First-principles data

cadmium gallium chloride Cd3Ga2Cl8 (C2/m); r2SCAN+rVV10; electrons per atom (filled shells, Cd 4d) 10; band centre from the valence band top (filled shells, Cd 4d) -7.63 eV; electrons per atom (filled shells, Ga 4s) 1.9; band centre from the valence band top (filled shells, Ga 4s) -2.45 eV; electrons per atom (filled shells, Ga 4p) 0.8; electrons per atom (filled shells, Cl 3p) 5.6
silver gold germanide Ag5Au2Ge (Pbam); r2SCAN; electrons per atom (filled shells, Ge 4p) 3.1; band centre from the Fermi level (filled shells, Ge 4p) -3.66 eV